| compound | system | functional | remark | (0/-2) charge transition level above the VBM of monoclinic HfO₂ [eV] |
|---|---|---|---|---|
| Si on Hf's site near the interface of monoclinic HfO2(001) on amorphous SiO2 | 3.9 Å into the monoclinic HfO2 from interface 1, at a site bonded to 7 O | r²SCAN | one site in one model; the same calculation in HSE06 missed its lab check | 4.15 |